DFT results

## Cd2 Te3 Zn1 (No. 119), -3% strain along [001], no Poisson relaxation
PBEsol results
remark: without LO-TO splitting
maximum zone-center phonon frequency (no LO-TO splitting): 181 cm-1

## Ga12PbSn (P4/mmm), at 6 GPa
r2SCAN results
remark: doubtful
DOS within ~0.4 eV of E_F: 0.449 states/eV per atom